Calculated properties

Sc4NiIr3 (I4/mmm) by r2SCAN -> electronic density of states near the Fermi level (within about 0.2 eV) 0.403 states/eV per atom
Zn4AgAu3 (R-3m), at 10 GPa by r2SCAN+SOC -> electronic density of states near the Fermi level (within about 0.2 eV) 0.224 states/eV per atom
Ga3ZnBa (I-4m2) by LDA -> electronic density of states near the Fermi level (within about 0.2 eV) 0.323 states/eV per atom
SnPt2Se6 (P-3m1) by r2SCAN+D3(BJ) -> electronic density of states near the Fermi level (within about 0.2 eV) 0.086 states/eV per atom
MgRhCu2 (I-4m2) by HSE06 -> electronic density of states near the Fermi level (within about 0.2 eV) 0.292 states/eV per atom, Fermi velocity averaged over the Fermi surface 7.834 10⁵ m/s
ZnCuMgSr (R3m) by WC -> electronic density of states near the Fermi level (within about 0.2 eV) 0.480 states/eV per atom, Fermi velocity averaged over the Fermi surface 6.611 10⁵ m/s
ordered Ge0.5Si2.5C (Amm2) by LDA -> electronic density of states near the Fermi level (within about 0.2 eV) 0.101 states/eV per atom
V2Ni (Fmmm), +2% biaxial strain in the (010) plane by PBEsol -> electronic density of states near the Fermi level (within about 0.2 eV) 1.024 states/eV per atom, Fermi velocity averaged over the Fermi surface 3.302 10⁵ m/s, strain energy 8.478 meV per atom, mean biaxial stress (tension positive) 5.253 GPa
W5Ta (Cmmm) by HSE06 -> electronic density of states near the Fermi level (within about 0.2 eV) 0.261 states/eV per atom, Hill shear modulus 146.2 GPa, Young's modulus (Voigt–Reuss–Hill average) 379.1 GPa, Poisson's ratio (Voigt–Reuss–Hill average) 0.296, longitudinal wave speed cL in a polycrystal 5.168 km/s, transverse elastic wave velocity in the polycrystal 2.781 km/s
In2Bi2S (R-3m) by vdW-DF2 -> electronic density of states near the Fermi level (within about 0.2 eV) 0.577 states/eV per atom
SrCaN4 (C2), -1% uniaxial strain along [010] by r2SCAN -> electronic density of states near the Fermi level (within about 0.2 eV) 0.432 states/eV per atom, strain energy 0.258 meV per atom, σ_uniaxial (tensile > 0) -0.717 GPa
In4NAs3 (P3m1), at 4.5 GPa by AM05 -> electronic density of states near the Fermi level (within about 0.2 eV) 0.094 states/eV per atom
GaPdRh2 (I4/mmm) by PBEsol+SOC -> electronic density of states near the Fermi level (within about 0.2 eV) 1.263 states/eV per atom, Fermi velocity averaged over the Fermi surface 2.147 10⁵ m/s
Zr3Co (Cmcm), +1.5% shear strain between [010] and [001] by r2SCAN -> electronic density of states near the Fermi level (within about 0.2 eV) 1.169 states/eV per atom, strain energy 0.570 meV per atom, stress in shear 0.622 GPa
SrHg3Ga (I4mm), +0.75% uniaxial strain along [100] by HSE06 -> electronic density of states near the Fermi level (within about 0.2 eV) 0.377 states/eV per atom, strain energy 0.328 meV per atom, σ_uniaxial (tensile > 0) 0.464 GPa
Ni2Al3 (Immm) by r2SCAN+rVV10 -> electronic density of states near the Fermi level (within about 0.2 eV) 0.416 states/eV per atom
AuPd6Pt (Fm-3m) by GAM -> electronic density of states near the Fermi level (within about 0.2 eV) 1.883 states/eV per atom
SnAgAu (F-43m) by PBEsol -> electronic density of states near the Fermi level (within about 0.2 eV) 0.368 states/eV per atom, Fermi velocity averaged over the Fermi surface 11.14 10⁵ m/s, Hill shear modulus 7.06 GPa, Young's modulus (Voigt–Reuss–Hill average) 20.65 GPa, elastic stiffness c11 96.39 GPa, elastic stiffness c12 88.06 GPa
Sc4AsP2Te (Cmmm) by HSE06 -> electronic density of states near the Fermi level (within about 0.2 eV) 0.227 states/eV per atom, Hill shear modulus 63.04 GPa, Young's modulus (Voigt–Reuss–Hill average) 154.3 GPa, Poisson's ratio (Voigt–Reuss–Hill average) 0.224, longitudinal wave speed cL in a polycrystal 6.293 km/s, transverse elastic wave velocity in the polycrystal 3.753 km/s
Al3CuTi (P3m1) by optB86b-vdW -> electronic density of states near the Fermi level (within about 0.2 eV) 0.603 states/eV per atom
Sn2Pt2Rh (P-3m1) by HSE06 -> electronic density of states near the Fermi level (within about 0.2 eV) 0.463 states/eV per atom
NbMoAg2Al4 (P-4m2) by r2SCAN+SOC -> electronic density of states near the Fermi level (within about 0.2 eV) 0.559 states/eV per atom
PtIrTiMg (I-4m2) by r2SCAN -> electronic density of states near the Fermi level (within about 0.2 eV) 0.275 states/eV per atom, Fermi velocity averaged over the Fermi surface 6.641 10⁵ m/s, direction-averaged Drude plasma frequency 4.715 eV, intraband plasma frequency ωp (E ∥ ab) 1.497 eV, c-axis Drude plasma frequency 7.888 eV, bulk resistivity × MFP, directional mean 15.47 10⁻¹⁶ Ω m²
Ni2TiLaGe2 (P-3m1) by MS0 -> electronic density of states near the Fermi level (within about 0.2 eV) 0.587 states/eV per atom